{"formula": "β″-MgAl3", "xc": "PBEsol, fully quasi-harmonic", "PBEsol orientation-averaged coefficient of linear thermal expansion α at 300 K in the full quasiharmonic approximation [10⁻⁶/K]": 23.0}
{"formula": "L21 ScAu2Al", "xc": "PBEsol, fully quasi-harmonic", "PBEsol orientation-averaged coefficient of linear thermal expansion α at 300 K in the full quasiharmonic approximation [10⁻⁶/K]": 18.7}
{"formula": "cubic InAl3", "sg": "Pm-3m, No. 221", "xc": "PBEsol, fully quasi-harmonic", "PBEsol orientation-averaged coefficient of linear thermal expansion α at 300 K in the full quasiharmonic approximation [10⁻⁶/K]": 35.0}
{"formula": "trigonal CeAlSi2", "sg": "P-3m1, No. 164", "xc": "PBEsol, fully quasi-harmonic", "PBEsol orientation-averaged coefficient of linear thermal expansion α at 300 K in the full quasiharmonic approximation [10⁻⁶/K]": 11.1}